Computed values

Within r2SCAN + spin-orbit coupling, Bi$_{3}$AsSe$_{3}$ (P2$_{1}$/m) (remark: The undoped crystal's own electrons and holes change the coefficient by 10 μV/K or more up to 10¹⁹ per cm³ at 300 K, up to 10²⁰ at 600 K and up to 10²⁰ at 900 K, and the second set's often at heavier doping and lower temperature too. Those values, of which some even have their sign reversed, hang on the gap, and on giving electrons and holes the same relaxation time. r2SCAN usually makes a gap too narrow. HSE06 gives these bands a gap of 0.04 eV) is found to have a thermopower S (undoped, T = 900 K) of -54 μV/K. Sc$_{4}$FeAg$_{3}$ (P4/mmm) was studied in r2SCAN, where its Curie transition temperature equals 708 K, its mean-field transition temperature T$_{MF}$ equals 1100 K, its Curie-Weiss temperature θ$_{CW}$ equals 1100 K and its spin-wave bandwidth equals 437 meV. MgGeAs$_{2}$ (001) with a Pb$_{2}$ZrTiO$_{6}$ (110) [perovskite (100)] overlayer was studied in r2SCAN+rVV10 with HSE06 band edges (remark: this method missed its lab check), where its CBO (Pb$_{2}$ZrTiO$_{6}$ − MgGeAs$_{2}$) equals -0.30 eV. Within r2SCAN, Gd$_{6}$OsO$_{12}$ (R$\bar{3}$) is found to have an absolute value of the nuclear quadrupole coupling constant of osmium of 348 MHz and a highest Os NQR frequency of 196 MHz. GdNb$_{2}$O$_{6}$ (P$\bar{1}$) was studied in r2SCAN, where its ΔE$_{hull}$ equals 87 meV/atom, its cohesive energy equals 6.89 eV per atom and its D$_{calc}$ equals 5.88 g/cm³. Ti$_{3}$NbC$_{4}$ (Cmmm) was studied in r2SCAN, where its one-dimensional r.m.s. amplitude of vibration of titanium atoms at 0 K equals 0.036 Å, its one-dimensional r.m.s. amplitude of vibration of niobium atoms at 0 K equals 0.030 Å and its one-dimensional r.m.s. amplitude of vibration of carbon atoms at 0 K equals 0.050 Å. Within r2SCAN + spin-orbit coupling, FeRhIr (P3m1) is found to have an orbital moment μ$_{L}$ of Rh for spins parallel to the c axis of 0.024 μB, an orbital moment μ$_{L}$ of Ir for spins parallel to the c axis of -0.007 μB, a μ$_{orb}$ of Fe (spins ∥ a) of 0.075 μB, a μ$_{orb}$ of Rh (spins ∥ a) of 0.018 μB and a μ$_{orb}$ of Ir (spins ∥ a) of -0.007 μB. F$_{\mathrm{O}}$ in CuNbO$_{3}$ (C2/m) (site 4i at 0.32 0 0.98, in the growth that favours it most) was studied in r2SCAN with HSE06 band edges (remark: further charges may be stable), where its defect formation energy E^f for a mid-gap Fermi level equals 0.85 eV. LiGaO$_{2}$ (100) with an Ag (111) overlayer was studied in r2SCAN+rVV10 with HSE06 band edges, where its φ$_{Bn}$ equals 2.16 eV. TiFeGe (P-62m) was studied in r2SCAN + spin-orbit coupling, where its MAE/V equals 0.22 MJ/m³ and its MAE equals 0.059 meV per magnetic atom. Within r2SCAN, a ScO$_{0.91}$N$_{0.39}$/GaN stack (remark: a learned potential made the glass) is found to have a volumetric mass density of the gate dielectric of 3.646 g/cm³ and an optical dielectric constant of the insulator of 5.119. Within r2SCAN, Mg$_{2}$IrGa$_{6}$ (P$\bar{3}$m1) is found to have an electric field gradient V$_{zz}$ at Ir of -12.6 ×10²¹ V/m² and a quadrupole asymmetry parameter for iridium of 0.00. Within r2SCAN+rVV10, Ba$_{2}$AuSb$_{3}$ (Fmmm) is found to have an electric field gradient V$_{zz}$ at Au of 25.9 ×10²¹ V/m², a quadrupole asymmetry parameter for gold of 0.63, an absolute value of the nuclear quadrupole coupling constant of gold of 343 MHz and a highest Au NQR frequency of 183 MHz. The 197Au Mössbauer effect in AuZr2HfN (#123) was studied in r2SCAN, where its Au quadrupole splitting equals -0.39 mm/s, its electric field gradient V$_{zz}$ at Au equals -3.70 ×10²¹ V/m² and its quadrupole asymmetry parameter for gold equals 0.00. Within r2SCAN + spin-orbit coupling, Co$_{4}$Ni$_{2}$Pd$_{3}$ (C2/m) is found to have a MAE/V of 0.17 MJ/m³, a MAE of 0.020 meV per magnetic atom, a magnetocrystalline anisotropy field μ₀H_A of 0.41 T and a κ (magnetic hardness) of 0.44. hexagonal La2O2S (P-3m1) (on the r2SCAN structure) was studied in G0W0 from r2SCAN, where its calculated direct gap E$_{g}$^dir equals 4.92 eV. Within r2SCAN, Ni$_{2}$Rh$_{2}$IrPt$_{2}$ (C2/m) is found to have a quadrupole asymmetry parameter for rhodium of 0.37. Within HSE06 + spin-orbit coupling, holes in GaAlO$_{3}$ (Pna2$_{1}$) (remark: The holes are so heavy that they may hop rather than move in bands, which the calculation assumes) is found to have a highest power factor normalised by the relaxation time at 600 K of 12 ×10¹⁰ W/(m K² s) and a highest power factor normalised by the relaxation time at 900 K of 12 ×10¹⁰ W/(m K² s). La$_{4}$O$_{4}$Te$_{3}$ (Amm2) was studied in r2SCAN shifted to the HSE06 gap, where its direct optical absorption coefficient α at λ = 589 nm equals 36 per μm. AgAl$_{3}$As$_{2}$Te$_{2}$ (P$\bar{4}$m2) was studied in r2SCAN+rVV10, where its one-dimensional r.m.s. amplitude of vibration of silver atoms at 298 K equals 0.179 Å, its one-dimensional r.m.s. amplitude of vibration of aluminum atoms at 298 K equals 0.105 Å, its one-dimensional r.m.s. amplitude of vibration of arsenic atoms at 298 K equals 0.097 Å and its one-dimensional r.m.s. amplitude of vibration of tellurium atoms at 298 K equals 0.122 Å. molybdenum triiodide (P6$_{3}$/mcm) was studied in r2SCAN + spin-orbit coupling, where its orbital moment μ$_{L}$ of Mo for spins parallel to the c axis equals 0.056 μB and its Mo orbital moment for magnetization along [1 $\bar{1}$ 0] equals 0.042 μB. Within r2SCAN, iridium-193 Mössbauer spectra of Y$_{2}$NiIr$_{3}$ (R$\bar{3}$m) is found to have an Ir quadrupole splitting of -3.84 mm/s, an electric field gradient V$_{zz}$ at Ir of -23.6 ×10²¹ V/m² and a quadrupole asymmetry parameter for iridium of 0.59. Ba4MgAg (P4/mmm) was studied in r2SCAN, where its quadrupole asymmetry parameter for magnesium equals 0.00 and its quadrupole asymmetry parameter for silver equals 0.00. Within r2SCAN, Y$_{3}$PdGe$_{2}$ (Pnma) is found to have a magnetization M of 0.00 μB per atom. a NiS (11$\bar{2}$0)/MoC (10$\bar{1}$0) junction was studied in r2SCAN+rVV10, where its ideal work of separation (W$_{sep}$) equals 2.43 J/m^2, its minimum interfacial distance equals 1.73 Å and its contact potential equals -0.12 eV. Within r2SCAN, CrPd$_{5}$Pt$_{2}$ (Pbam) is found to have a quadrupole asymmetry parameter for chromium of 0.55, an electric field gradient V$_{zz}$ at Pt of -1.51 ×10²¹ V/m² and a quadrupole asymmetry parameter for platinum of 0.64. The 197Au Mössbauer spectrum of LaAu2Zn4 (P42/mnm) was studied in r2SCAN, where its Au quadrupole splitting equals 2.25 mm/s, its electric field gradient V$_{zz}$ at Au equals 21.0 ×10²¹ V/m² and its quadrupole asymmetry parameter for gold equals 0.26. PuHIBr (R3m) was studied in r2SCAN+rVV10, where its average Bader volume of Pu equals 19.9 Å³, its average Bader volume of H equals 7.5 Å³, its average Bader volume of I equals 40.6 Å³ and its average Bader volume of Br equals 34.3 Å³. Within HSE06 + spin-orbit coupling, electrons as charge carriers in melilite-type La$_{2}$Be$_{2}$GeO$_{7}$ is found to have a Seebeck coefficient at 300 K and a carrier concentration of 1e+18 cm⁻³ of -410 μV/K, a Seebeck coefficient at 300 K and a carrier concentration of 1e+19 cm⁻³ of -218 μV/K and a Seebeck coefficient at 300 K and a carrier concentration of 1e+20 cm⁻³ of -72 μV/K. Zr2Fe3Ge (P63/mmc) was studied in r2SCAN + spin-orbit coupling, where its orbital moment μ$_{L}$ of Zr for spins parallel to the c axis equals -0.020 μB, its orbital moment μ$_{L}$ of Fe for spins parallel to the c axis equals 0.051 μB, its μ$_{orb}$ of Zr (spins ∥ a) equals -0.026 μB and its μ$_{orb}$ of Fe (spins ∥ a) equals 0.059 μB. Bi$_{3}$InTe$_{6}$ (R3m) was studied in HSE06 + spin-orbit coupling, where its S$_{c}$ (undoped, 300 K) equals 142 μV/K, its S$_{c}$ (undoped, 600 K) equals 137 μV/K and its S$_{c}$ (undoped, 900 K) equals 77 μV/K. K3V3O8 (P-3m1) was studied in r2SCAN + spin-orbit coupling, where its MAE/V equals -0.089 MJ/m³ and its MAE equals -0.11 meV per magnetic atom.